We ran r²SCAN on orthorhombic Zn₃AgSr [Cmcm, no. 63] and found that its electronic DOS at the Fermi energy is 0.55 per eV per atom.